bare W(110), surface W atom (bonded to 10 W, and to O of the adsorbate; 0.1 Å above the adsorbate-free surface's top heavy atom; one of 2 alike) beside intact adsorbed hexafluoroacetylacetone (enol), coverage 0.88 per nm² | r2SCAN on r2SCAN+rVV10 geometries | ground-state QTAIM charge of W 0.27 e | atoms-in-molecules (AIM) charge on W with the core vacancy present and its charge counted -0.30 e | range of initial-state W 4f7/2 core-level shifts among like atoms (max − min) 0.11 eV